α-cristobalite SiO2(101) with 4.9 F per nm², surface O atom (bonded to Si, and to O of the adsorbate; 2.5 Å below the adsorbate-free surface's top heavy atom) beside adsorbed atomic O, coverage 0.61 per nm²
functional: r2SCAN+rVV10
remark: a bond of the surface opens
bonded O–Si distance: 1.66 Å
bond length from surface O to adsorbate O: 1.49 Å